HSE run on wurtzite AlN [P63mc], Pd_Al, charge +2, spin 1/2, about Cs symmetry, nucleus: Al with 4 N at 1.87 to 1.96 Å, 3.21 Å from the atom with the most spin, mean of 2 alike (remark: the isotropic part lacks core polarization) finished: ²⁷Al Fermi contact coupling A_iso = 4.09 MHz, b(²⁷Al) = (A_∥ − A_iso)/2 = 0.64 MHz
DD-PBE0 on HSE06 geometries run on alpha-Al2O3 [R-3c], Nb_Al, charge 0, spin 1, about C3 symmetry, nucleus: Al with 6 O at 1.84 to 2.00 Å, 3.49 Å from the atom with the most spin, mean of 3 alike (remark: the isotropic part lacks core polarization) finished: ²⁷Al Fermi contact coupling A_iso = 7.27 MHz, b(²⁷Al) = (A_∥ − A_iso)/2 = 0.75 MHz